Simulation summary

- Ta2WOs in Fm-3m: r2SCAN bulk modulus 287 GPa